Simulation summary

Zn2AlBiO6 (R3)
functional: DFT (PBEsol)
Debye temperature Θ_D from the average sound velocity: 392.3 K

CuMn2Y (R3m, rhombohedral), on the lattice of YMn2Zn
functional: MACE-MPA-0 (machine-learned potential)
frequency of the lowest Γ-point optical mode (negative values denote imaginary frequencies): 96.92 cm⁻¹

SSeTe2Zn4 (P3m1, trigonal)
functional: HSE06 hybrid DFT
calculated direct band gap: 1.457 eV

AgBr3Pb (Pm, monoclinic), +1.2% biaxial strain in the (001) plane
functional: HSE06 hybrid DFT
calculated direct band gap: 3.325 eV

ordered Mg0.5Zn0.5S (Pna21, orthorhombic), +1% biaxial strain in the (001) plane, other dimensions held
functional: r2SCAN meta-GGA
mean NN distance: 2.380 angstrom
shortest Mg nearest-neighbour distance: 2.456 angstrom
longest center-to-vertex distance in the Mg coordination polyhedron: 2.470 angstrom

ordered PbS0.25Se0.75 (P4/mmm, tetragonal)
functional: PET-OMat-S (machine-learned potential)
ΔE_f: -0.56 eV per atom

CaScCu2Pb2 (P-3m1)
functional: DFT-LDA
frequency of the lowest Γ-point optical mode (negative values denote imaginary frequencies): 60.55 cm⁻¹

Sc4HfZrCo6 (I4/mmm)
functional: MACE-MPA-0 (machine-learned potential)
ΔE_f: -0.37 eV per atom